Calculated properties

[DFT (PBEsol)] Ga2Al2As3Sb in Cmm2, orthorhombic, uniaxial ε_[010] = +3%, ε⊥ = 0 (remark: without LO-TO splitting): top optical phonon = 343 cm⁻¹
[DFT (r2SCAN)] Pt5Ga in C2/m, monoclinic (remark: without LO-TO splitting): top optical phonon = 201 cm⁻¹
[SevenNet-l3i5 (machine-learned potential)] Ba2CoZnN in P4/mmm, tetragonal (remark: without LO-TO splitting): top optical phonon = 533 cm⁻¹
[MACE-MPA-0 (machine-learned potential)] CdAl4P4S in R3m, rhombohedral (remark: without LO-TO splitting): top optical phonon = 432 cm⁻¹